Si(111), H-capped at every top Si atom, with Cl in place of 7.8 H per nm², reaction H(surface) + HCl(g) → Cl(surface) + H2(g), 1.15 nm² surface cell by rev-vdW-DF2//r²SCAN+rVV10 (remark: r2SCAN+rVV10 missed its lab check on metals) -> cumulative average reaction energy up to this coverage, starting from zero -0.81 eV, mean reaction energy between 5.2 nm⁻² and this coverage -0.74 eV
ruthenium (0001) surface, bare before adsorption, with 5.3 × 10¹⁴ O atoms/cm² adsorbed, reaction O(g) → O(surface), 0.76 nm² surface cell by r²SCAN+rVV10 (remark: this method missed its lab check) -> cumulative average reaction energy up to this coverage, starting from zero -5.93 eV
iridium (111) surface, bare before adsorption, with 1.3 × 10¹⁴ F atoms/cm² adsorbed, reaction 1/2 F2(g) → F(surface), 0.76 nm² surface cell by rev-vdW-DF2//r²SCAN+rVV10 (remark: r2SCAN+rVV10 missed its lab check) -> cumulative average reaction energy up to this coverage, starting from zero -2.45 eV
aluminum (110) surface, bare before adsorption, with 6.7 × 10¹⁴ Br atoms/cm² adsorbed, reaction 1/2 Br2(g) → Br(surface), 0.90 nm² surface cell by RPBE//r²SCAN+rVV10 (remark: r2SCAN+rVV10 missed its lab check) -> cumulative average reaction energy up to this coverage, starting from zero -1.62 eV, mean reaction energy between 4.4 nm⁻² and this coverage -1.48 eV
copper (110) surface, bare before adsorption, with 11.2 × 10¹⁴ H atoms/cm² adsorbed, reaction H(g) → H(surface), 0.72 nm² surface cell by RPBE//r²SCAN+rVV10 (remark: r2SCAN+rVV10 missed its lab check) -> cumulative average reaction energy up to this coverage, starting from zero -2.33 eV
molybdenum (110) surface, bare before adsorption, with 3.6 × 10¹⁴ F atoms/cm² adsorbed, reaction F(g) → F(surface), 0.84 nm² surface cell by r²SCAN+rVV10 (remark: this method missed its lab check) -> cumulative average reaction energy up to this coverage, starting from zero -5.23 eV
nickel (111) surface, bare before adsorption, with 19.2 × 10¹⁴ Cl atoms/cm² adsorbed, reaction 1/2 Cl2(g) → Cl(surface), 0.62 nm² surface cell by RPBE//r²SCAN+rVV10 (remark: r2SCAN+rVV10 missed its lab check; a lower structure may exist; a rebuilt layer, which a real surface needn't reach; its electronic state is in doubt) -> cumulative average reaction energy up to this coverage, starting from zero -0.81 eV, mean reaction energy between 14.4 nm⁻² and this coverage -0.69 eV
OH-terminated a-InGaZnO4 (rearranged) after substitution of F for 5.2 OH per nm², reaction OH(surface) + HF(g) → F(surface) + H2O(g), 1.16 nm² surface cell by rev-vdW-DF2//r²SCAN+rVV10 (remark: not checked against measurements; one patch of a glass that a learned potential made) -> cumulative average reaction energy up to this coverage, starting from zero -0.15 eV, mean reaction energy between 3.4 nm⁻² and this coverage -0.02 eV
H-adsorbed monolayer MoS2 at a coverage of 5.7 H nm⁻², reaction H(g) → H(surface), 1.40 nm² surface cell by RPBE//r²SCAN+rVV10 (remark: not checked against measurements; this coverage is unstable against its neighbours, or a lower structure was missed) -> cumulative average reaction energy up to this coverage, starting from zero -0.80 eV
initially bare W(110), after adsorbing 3.5 Cl per nm², reaction Cl(g) → Cl(surface), 0.85 nm² cell by rev-vdW-DF2//r²SCAN+rVV10 (remark: r2SCAN+rVV10 missed its lab check) -> cumulative average reaction energy up to this coverage, starting from zero -4.25 eV
hydroxylated α-Al2O3(0001), with 15.3 bridging OH per nm², after replacing 5.1 OH per nm² by Cl, reaction OH(surface) + HCl(g) → Cl(surface) + H2O(g), 1.37 nm² cell by HSE06//r²SCAN+rVV10 (remark: not checked against measurements; a rebuilt layer, which a real surface needn't reach) -> cumulative average reaction energy up to this coverage, starting from zero 0.24 eV, mean reaction energy between 0.7 nm⁻² and this coverage 0.23 eV
HF/hydroxylated m-HfO2(001), θ(HF) = 5.7 nm⁻², bridging OH before adsorption 7.6 nm⁻², reaction HF(g) → HF(surface, split or whole), 1.05 nm² surface cell by RPBE//r²SCAN+rVV10 (remark: not checked against measurements; a rebuilt layer, which a real surface needn't reach) -> cumulative average reaction energy up to this coverage, starting from zero -0.80 eV, mean reaction energy between 3.8 nm⁻² and this coverage -0.59 eV
F-covered InP(110) at a coverage of 12.2 F atoms/nm², starting from the clean surface, reaction F(g) → F(surface), 1.47 nm² surface cell by RPBE//r²SCAN+rVV10 (remark: r2SCAN+rVV10 missed its lab check on metals; a rebuilt layer, which a real surface needn't reach) -> cumulative average reaction energy up to this coverage, starting from zero -3.99 eV
initially bare anatase TiO2(101), after replacing 3.4 O per nm² by 2 Cl each, reaction O(surface) + Cl2(g) → 2 Cl(surface) + 1/2 O2(g), 1.16 nm² cell by rev-vdW-DF2//r²SCAN+rVV10 (remark: not checked against measurements) -> cumulative average reaction energy up to this coverage, starting from zero -0.08 eV
initially bare Pt(111), after adsorbing 3.7 Cl per nm², reaction HCl(g) → Cl(surface) + 1/2 H2(g), 0.80 nm² cell by r²SCAN+rVV10 (remark: this method missed its lab check; r2SCAN+rVV10's magnetism here may be an artefact) -> cumulative average reaction energy up to this coverage, starting from zero -0.65 eV
initially bare bixbyite In2O3(111), after adsorbing 4.5 H per nm², reaction H(g) → H(surface), 1.78 nm² cell by HSE06//r²SCAN+rVV10 (remark: not checked against measurements; a rebuilt layer, which a real surface needn't reach; electrons probably enter the slab's conduction band, so it's sensitive to the cell and method; its electronic state is in doubt) -> cumulative average reaction energy up to this coverage, starting from zero -2.63 eV